First-principles data

Crystal; System; Method; Remark; Result
reaction Ru(C2H5)Cp(CO)2* → RuCp(CO)2* + C2H5* on Ru(10-15) precovered with 11.8 H per nm²; 1.69 nm² cell; rev-vdW-DF2; "this method missed its lab check on clean surfaces' barriers; it binds differently on the clean surface"; energy of the transition state less that on the clean surface, both relative to the gas 0.83 eV
amorphous In-Zn-O with In:Zn = 1:2; O atom (bonded to 3 In and 1 Zn at 1.90 to 2.21 Å), defect-free, quenched sample 5; HSE06 on r²SCAN geometries; "such values missed their lab check; a learned potential made the glass"; quadrupole coupling C_Q of ¹⁷O -2.47 MHz
isolated Si adatom on Nb(100); -; r²SCAN+rVV10; -; energy change on exchange with a surface atom 1.339 eV
amorphous indium gallium zinc oxide with an atomic ratio of In:Ga:Zn = 5:1:3; "O atom (bonded to 2 In and 1 Zn; 3.02 Å from the defect) at interstitial H (charge +1; as a hydroxyl; nearest metals Zn at 2.3 Å, Zn at 2.4 Å, Zn at 2.6 Å, In at 2.8 Å and Zn at 3.0 Å)"; HSE06 on r²SCAN geometries; "such values missed their lab check; a learned potential made the glass"; quadrupole coupling C_Q of ¹⁷O 4.67 MHz